First-principles data

* C12H14Cl4N4O2Pt (space group P-1, triclinic), under 3 GPa pressure: rVV10 electron effective mass 2.60 m_0
* ordered Hf0.5Zr0.5O2 (space group P-4m2, tetragonal): r2SCAN meta-GGA electron effective mass 0.90 m_0
* H3CdSBr3 (space group P1, triclinic): DFT-LDA electron effective mass 0.26 m_0
* CdBiAsO5 (space group P-1), -3% biaxial strain in the (001) plane: DFT (PBEsol) electron effective mass 0.89 m_0
* Ca6HfS8 (space group Fm-3m, cubic), +3% strain along the [111] axis, no transverse cell relaxation: DFT (PBEsol) electron effective mass 0.54 m_0
* SnSi5C6 (space group R3, rhombohedral): DFT (PBEsol) electron effective mass 0.38 m_0
* C12O12Ru4S4 (space group I-43m, cubic), under 1.5 GPa pressure: optB88-vdW electron effective mass 3.23 m_0
* Hf3S5Se (space group Cm, monoclinic): rev-vdW-DF2 (remark: doubtful) electron effective mass 0.54 m_0
* C10H10F6ClN2P (space group C2/m, monoclinic): r2SCAN+rVV10+SOC (remark: doubtful) electron effective mass 3.28 m_0
* NaInHfF6 (space group P312, trigonal), (10-10) in-plane biaxial strain of +3%, no out-of-plane cell relaxation: HSE06 hybrid DFT (remark: doubtful) electron effective mass 1.00 m_0
* Na2LiWO3H3 (space group R3, rhombohedral): HSE06 hybrid DFT electron effective mass 2.63 m_0
* NiAs-type BeSe, under 6 GPa pressure: GLLB-SC electron effective mass 0.40 m_0
* PbZrSi2O7 (space group C2): HLE16 (remark: doubtful) electron effective mass 6.31 m_0
* AsFBr2 (space group Cm): HSE06+D3(BJ) (remark: doubtful: it relaxed to a cell whose proportions differ from the given one's by over 8%) electron effective mass 0.85 m_0
* As4SO7 (space group P-1, triclinic), under 1.5 GPa pressure: SOGGA electron effective mass 1.15 m_0
* Mg2La3YO8 (space group Amm2): MGGAC electron effective mass 0.55 m_0
* CS2 (space group P42/mnm, tetragonal): DFT-LDA electron effective mass 1.45 m_0
* Mg2Pb5S5Se2 (space group Cm, monoclinic): SCAN electron effective mass 0.27 m_0
* Rb2Na2Pb4SbAs3 (space group Cm, monoclinic), (001) in-plane biaxial strain of -1%: r2SCAN meta-GGA (remark: doubtful) electron effective mass 0.25 m_0
* BaCa4Te3Se2 (space group Cm): DFT (PBEsol) (remark: doubtful) electron effective mass 0.36 m_0
* C2H9N11O8 (space group C2/c, monoclinic), under 1 GPa pressure: DFT-LDA (remark: doubtful) electron effective mass 5.43 m_0
* InSc2Al4N7 (space group R3m), on the lattice of InGa2Al4N7: r2SCAN meta-GGA (remark: doubtful) electron effective mass 1.77 m_0
* CsKReBr6 (space group F-43m, cubic): HSE06 hybrid DFT (remark: not the ground state; doubtful) electron effective mass 1.27 m_0
* K2Hg2STeSe (space group Cm, monoclinic): r2SCAN meta-GGA electron effective mass 0.17 m_0